Simulation summary

TiN(111) with a full monolayer of O at the next-layer N lattice sites and 1/3 ML H bonded to O, reaction O-H* + Ru(C6H6)(chd) → O-Ru(C6H6)(chd·H)* (Ru(C6H6)(chd) = (benzene)(1,3-cyclohexadiene)ruthenium), A = 0.93 nm² per cell by optB88-vdW//r²SCAN+rVV10 (remark: not checked against measurements) => annealed-surface reaction energy, separated reactants to adsorbed products -0.74 eV
amorphous HfO2 with 6.7 OH per nm², reaction O-H* + Mo(NtBu)2(NMe2)2 → O-Mo(NtBu)2(NMe2)* + HNMe2 (Mo(NtBu)2(NMe2)2 = bis(tert-butylimido)bis(dimethylamido)molybdenum), 2.39 nm² cell, gas at 10 Pa by transition-state theory on optB88-vdW//r²SCAN+rVV10 (remark: not checked against measurements; one patch of a glass that a learned potential made) => Arrhenius activation energy for product desorption into the gas phase at 250 °C 0.82 eV, base-10 logarithm of the product desorption rate constant in s⁻¹ at 250 °C 12.1